[r²SCAN] Fe₈Mo₃Sc (space group P3m1) (remark: doubtful): density of states N(E) averaged over approximately EF ± 0.4 eV = 0.822 states/eV per atom, spin polarization near the Fermi level = 12.17 %, largest atomic spin magnetic moment = 2.750 μ_B
[rev-vdW-DF2] W2Re3S6Se4 (space group Cm): heat of formation = -0.5 eV atom⁻¹
[r²SCAN] PtIrYSi₂ (space group P4/nmm), neutral vacant silicon site (Va_{Si}) (4-fold site), cell size N_atoms = 40: density of states N(E) averaged over approximately EF ± 0.4 eV = 0.333 states/eV per atom
[HISS] PdRbCsH₄ (space group I-4m2): Hill-averaged shear modulus GH = 5.67 GPa, VRH Young's modulus = 14.88 GPa, ω_max(Γ) of the simulation cell = 1897 1/cm, ΔE_mix vs. I4/mmm Rb₂PdH₄ and I4/mmm Cs₂PdH₄ = 6.451 meV/atom, ν (Hill average) = 0.312, polycrystalline longitudinal elastic wave velocity vl = 2.489 km s⁻¹